Simulation summary

Within TM, WNiAl2 (Fm-3m) is found to have a density of states N(E) averaged over approximately EF ± 0.4 eV of 0.815 states/eV per atom.
Within PBEsol, Ba4ZnAl (P4/mmm) is found to have a density of states N(E) averaged over approximately EF ± 0.4 eV of 0.946 states/eV per atom.
Within PBEsol, a neutral In-on-Sb antisite (In_Sb) (next to 1 Al and 3 In) in In6AlAs5Sb2 (P1) (28-atom cell, chemical potentials of the pure elements) is found to have a formation enthalpy of 1.54 eV.
Within HSE06, a MgMnAu2(1 1 0) slab (P4/mmm) (thickness t = 6.8 Å) is found to have a vacuum work function of 4.16 eV.
Ru3Pt2Ni (Cm) was studied in r2SCAN, where its lowest optical phonon frequency at Γ (imaginary shown as negative) equals 97.58 cm⁻¹.
Within PBEsol, LaY3Ag2 (P4/mmm) is found to have an a of 3.582 Å, a lattice parameter c of 12.28 Å, a crystallographic density Dx of 6.548 g cm⁻³, an average nearest-neighbor distance ⟨dNN⟩ of 3.173 Å and an average distance d_avg from Ag to the 8 nearest atoms of 3.099 Å.
Substitutional Be on the Sn site (Be_Sn) in stannic sulfide (I41/amd) (1 out of 8) was studied in WC (remark: doubtful: it includes the strain energy of another functional's geometry), where its substitution energy equals 1.44 eV.
Cu2Ru10Ir15Co9 (P3) (widely separated impurity pair) was studied in r2SCAN+rVV10 (remark: doubtful: it includes the strain energy of another functional's geometry), where its binding energy Eb of the defect pair (negative for attraction) equals 0.185 eV.
Within LDA, a neutral Sc vacancy (next to 6 Al, 2 In and 6 Sc) in Sc6InAl5 (Immm) (24-atom cell, from the pure elements) (remark: doubtful: it includes the strain energy of another functional's geometry) is found to have a formation enthalpy of 1.50 eV.
Within LDA, a Pt5PdCu6(0 0 1) slab (P2/m) (thickness t = 6.5 Å) is found to have a computed VBM–CBM gap of 0.00 eV.
A neutral Pt-on-Y antisite (Pt_Y) in Y2Pt9Ag (P4/mmm) (periodic cell with 24 atoms) was studied in HISS, where its density of states N(E) averaged over approximately EF ± 0.4 eV equals 0.666 states/eV per atom.
CaInN (P4/nmm) was studied in PET-OMat-S (machine-learned potential), where its G_VRH equals 44.75 GPa, its E_VRH equals 110.3 GPa, its elastic modulus C11 equals 114.2 GPa, its elastic modulus C12 equals 39.42 GPa, its elastic modulus C13 equals 31.61 GPa and its elastic modulus C33 equals 200.1 GPa.